First-principles data

Crystal  Functional  Remark  Result
free-standing monolayer 2H-MoS2 with Mo replacing S next to a vacancy of S in the opposite S plane  DFT-HSE06  not checked against measurements  formation energy when neutral (from bcc Mo and α-S) 8.00 eV; formation energy when neutral (Mo-rich) 5.08 eV; formation energy when neutral (S-rich) 10.93 eV
Ga on S's site in free-standing monolayer 2H-WS2  rev-vdW-DF2  a lower bound, as the guest's own compounds aren't counted; not checked against measurements  formation energy when neutral (W-rich, with Ga from solid Ga) 2.17 eV; formation energy when neutral (S-rich, with Ga from solid Ga) 3.42 eV
Nb on W's site beside N on Se's site in free-standing monolayer 2H-WSe2  DFT-HSE06  not checked against measurements  formation energy when neutral (from bcc Nb, N2 gas, bcc W and solid Se) 0.45 eV